First-principles data

Formula  System  Theory  Distance between the film's outermost nuclei other than H [Å]  Shortest distance between two atoms other than H [Å]
hexagonal-diamond Ge  (11-20) slab, slab thickness 8.1 Å, H-passivated  DFT (PBE)  5.975  2.460